Computed values

According to DD-PBE0 on HSE06 geometries, rhenium at an interstitial site (Re$_{i}$) in c-silicon (charge -1, spin 1, about Td symmetry, nucleus: Re with 10 Si at 2.46 to 2.71 Å, part of the defect and with the most spin) (remark: sensitive to the k-mesh) has a net spin on the atom (in its Voronoi cell) of 0.445 electrons.

According to r²SCAN on HSE06 geometries, tantalum at an interstitial site (Ta$_{i}$) in baddeleyite-type hafnium oxide (charge -2, spin 1/2, about C1 symmetry, nucleus: Hf with 7 O at 2.11 to 2.27 Å, 3.23 Å from the atom with the most spin) (remark: this charge is never the stable one) has a net spin on the atom (in its Voronoi cell) of 0.094 electrons.